Computed values

| crystal | symmetry | case | method | mean lateral strain ε_lat [%] |
|---|---|---|---|---|
| wurtzite ZnS | P63mc | -2% uniaxial strain along [0001] | PBEsol | 0.521 |
| AlN | - | uniaxial [11-20] strain of -0.75% | PBEsol | 0.190 |
| kotulskite (PdTe) | - | uniaxial [0001] strain of -1.2% | PBEsol | 0.386 |
| LiBC | P63/mmc | uniaxial [1-100] strain of +1% | PBEsol | -0.065 |
| hexagonal ZnTe | P63mc | uniaxial [0001] strain of +2.4% | PBEsol | -0.506 |
| alpha-Ta2C | P-3m1 | +1% uniaxial strain along [0001] | PBEsol | -0.223 |
| hexagonal ReB2 | P63/mmc | -0.5% uniaxial strain along [0001] | PBEsol | 0.073 |
| GaBAs2 | R3m | uniaxial [0001] strain of -1.5% | PBEsol | 0.329 |